Computed values

According to SevenNet-l3i5 (machine-learned potential), a neutral Bi interstitial in BaPtBiO6 (P312) (27-atom cell, from the pure elements) has a formation energy of -1.79 eV. According to DFT-HSE06, a neutral vacancy on the Te sublattice (VTe) (4-fold site) in Cd2HgTe3 (C2) (24-atom cell, from the pure elements) (remark: doubtful: it includes the strain energy of another functional's geometry) has a formation energy of 1.69 eV. According to DFT-HSE06, a neutral Cd vacancy (site 5 of 5) in Cd5ZnSe4Te2 (Cm) (36-atom cell, from the pure elements) (remark: doubtful: it includes the strain energy of another functional's geometry) has a formation energy of 3.95 eV. According to DFT-r2SCAN, a neutral Pt vacancy (site 2 of 4) in La2MnPt9 (P4/mmm) (24-atom cell, from the pure elements) (remark: doubtful: it includes the strain energy of another functional's geometry) has a formation energy of 0.52 eV. At the DFT-r2SCAN level, a neutral vacancy on the S sublattice (VS) in UAsS (I4/mmm) (30-atom cell, from the pure elements) (remark: doubtful) shows a formation energy of 4.48 eV. At the DFT-r2SCAN level, a neutral Co-on-Ta antisite (16-fold site) in TaCo (P63/mmc) (36-atom cell, Co-rich) shows a formation energy of 0.90 eV. At the DFT (LDA) level, neutral antisite Co on the Ga sublattice (CoGa) (8-fold site) in SrCo2Ga5 (Immm) (32-atom cell, from the pure elements) (remark: doubtful: it includes the strain energy of another functional's geometry) shows a formation energy of 1.53 eV. According to BEEF-vdW, a neutral vacancy on the S sublattice (VS) (site 6 of 6) in Hg5ZnS6 (P3m1) (36-atom cell, from the pure elements) (remark: doubtful: it includes the strain energy of another functional's geometry) has a formation energy of 0.46 eV. At the vdW-DF2 level, neutral interstitial O (O_i) in Na2YAgI6 (R3) (30-atom cell, from the pure elements) (remark: doubtful: it includes the strain energy of another functional's geometry) shows a formation energy of -0.91 eV. At the DFT-r2SCAN level, a neutral vacancy on the Ca sublattice (VCa) in Ca2Ni4InSi3 (P-4m2) (30-atom cell, from the pure elements) shows a formation energy of 3.56 eV. According to MACE-MPA-0 (machine-learned potential), a neutral vacancy on the Ti sublattice (VTi) in TiZrCN (R3m) (28-atom cell, from the pure elements) has a formation energy of 5.57 eV. According to rVV10, a neutral Se-on-W antisite (next to 4 S and 2 Se) in W2S3Se (Imm2) (24-atom cell, from the pure elements) has a formation energy of 5.63 eV. At the DFT-PBEsol level, a neutral vacancy on the Cd sublattice (VCd) in ordered Cd0.25Zn0.75S0.25Te0.75 (Pmm2) (32-atom cell, from the pure elements) shows a formation energy of 2.00 eV. At the r2SCAN+D4 level, a neutral vacancy on the Na sublattice (VNa) in CsNaHgTe2 (C2/m) (30-atom cell, from the pure elements) (remark: doubtful: it includes the strain energy of another functional's geometry) shows a formation energy of 2.85 eV. According to PET-OMat-S (machine-learned potential), a neutral Si-on-Co antisite in CoAlSi (P21/m) (36-atom cell, from the pure elements) has a formation energy of 2.33 eV. According to PET-MAD-S 1.6+D3(BJ) (machine-learned potential), a neutral vacancy on the Na sublattice (VNa) (8-fold site) in Na2PtTe2 (Cmc2_1) (30-atom cell, from the pure elements) has a formation energy of 2.07 eV.